At the r2SCAN level, Yb2BeSi2O7 (P-421m, #113) shows a D_calc of 6.27 g/cc, a formation energy ΔEcp relative to the most competing phases of 16 meV atom⁻¹ and a cohesive energy of 6.25 eV atom⁻¹. According to r2SCAN, CaMg2GaN3 (Cm, #8) has a formation energy of -0.8 eV atom⁻¹.